Task: estimate the r2SCAN+rVV10 result for the reaction [C2H2N3]* + HfCl4 → Cl* + [C2H2N3]HfCl3 at a full inhibitor layer of 1,2,4-triazole (bound by triazole + OH* → C2H2N3* + H2O; 3.4 per nm²) on non-crystalline SiO$_2$ with 4.1 surface OH groups per square nanometer (1.45 nm² surface unit cell) (remark: an unconfirmed saddle; one patch of a glass that a learned potential made; the slab has a lower form).
Answer: q$_B$(reacting Si, TS) from Bader charge analysis 3.27 e, q$_B$(reacting N, TS) from Bader charge analysis -0.91 e, q$_B$(reacting Hf, TS) from Bader charge analysis 2.46 e and q$_B$(reacting Cl, TS) from Bader charge analysis -0.75 e

Task: estimate the r2SCAN+rVV10 result for the reaction OH* + aniline → NHPh* + H2O on amorphous Si$_2$N$_2$O with surface coverages of 1.7 nm⁻² for NH$_2$, 3.4 nm⁻² for OH and 3.4 nm⁻² for NH (1.18 nm² surface unit cell) (remark: one patch of a glass that a learned potential made; the slab has a lower form).
Answer: q$_B$(reacting Si, TS) from Bader charge analysis 3.20 e, q$_B$(reacting O, TS) from Bader charge analysis -1.35 e, q$_B$(reacting N, TS) from Bader charge analysis -1.46 e and q$_B$(reacting H, TS) from Bader charge analysis 0.62 e

Task: estimate the r2SCAN+rVV10 result for the reaction NH2* + OctPO3H2 → C8H18O3P* + NH3 (OctPO3H2 = octylphosphonic acid) on a-Si$_3$N$_4$ with 4.3 NH$_2$/nm² and 4.3 NH/nm² (2.33 nm² surface unit cell) (remark: one patch of a glass that a learned potential made; the slab has a lower form).
Answer: q$_B$(reacting Si, TS) from Bader charge analysis 3.15 e, q$_B$(reacting N, TS) from Bader charge analysis -1.43 e, q$_B$(reacting O, TS) from Bader charge analysis -1.57 e and q$_B$(reacting H, TS) from Bader charge analysis 0.46 e

Task: estimate the r2SCAN+rVV10 result for the reaction SiMe2(NMe2)2 → SiMe2(NMe2)* + NMe2* (SiMe2(NMe2)2 = bis(dimethylamino)dimethylsilane) on bare platinum(111) (1.07 nm² surface unit cell) (remark: its electronic state is in doubt).
Answer: q$_B$(reacting Si, TS) from Bader charge analysis 2.65 e and q$_B$(reacting N, TS) from Bader charge analysis -1.03 e

Q: What does r2SCAN+rVV10 give for the etch step F2(g) → F (near the surface, with no covalent bond to it) + F (on its neighbour Si), with the surface's C-Si parted (the first reaction of F2 near the C-Si back bond of (*Si)3CF) on 4H-SiC(000-1), with one F on each top C atom (surface unit cell of 0.98 nm²) (remark: on the hexagonally stacked one of this polytype's two terraces)?
A: The Bader charge of the reacting Si atom in the activated complex is 2.83 e and the Bader charge of the reacting C atom in the activated complex is -1.55 e.

Task: estimate the r2SCAN+rVV10 result for the reaction C3H9Si* + H2O → C3H10OSi + H* at a full inhibitor layer of (diethylamino)trimethylsilane (bound by SiMe3(NEt2) + H* → SiC3H9* + C4H11N; 2.5 per nm²) on amorphous HfO2 with 6.7 OH per nm² (1.19 nm² cell) (remark: one patch of a glass that a learned potential made).
Answer: q$_B$(reacting Si, TS) from Bader charge analysis 3.04 e and q$_B$(reacting H, TS) from Bader charge analysis 0.63 e